[HSE06 ΔSCF on r²SCAN+rVV10 geometries] bare amorphous InGaZnO4, surface Zn atom (bonded to 3 O, and to Cl of the adsorbate; 1.8 Å below the adsorbate-free surface's top heavy atom) beside intact adsorbed SiH2Cl2, coverage 0.86 per nm² (remark: its lab check passed, but had no case like this; one small patch, and a learned potential made the glass; its calibration, in a metal, may not carry over; at best metastable, as a reacted form is lower): core-level Zn 2p3/2 binding energy (from the vacuum level of the adsorbate-free surface, calibrated to one measured line) = 1028.01 eV